DFT results

α-Al2O3 (R-3c) / DFT-r2SCAN / bulk/shear modulus ratio 1.56 / compressional wave velocity 10.9 km/s / transverse sound velocity 6.43 km/s / mean acoustic wave velocity 7.13 km/s / T_D 1040 K / minimum phonon thermal conductivity 3.2 W m⁻¹ K⁻¹; vs measured: longitudinal speed of sound = 10.845 km/s (polycrystal, Lucalox), transverse speed of sound = 6.373 km/s (polycrystal, Lucalox), Debye temperature = 1040 K (corundum, approximate value)
strontium chlorapatite (Sr5P3O12Cl) / DFT-r2SCAN / bulk/shear modulus ratio 1.80 / compressional wave velocity 5.65 km/s / transverse sound velocity 3.19 km/s / mean acoustic wave velocity 3.55 km/s / T_D 433 K / minimum phonon thermal conductivity 1.1 W m⁻¹ K⁻¹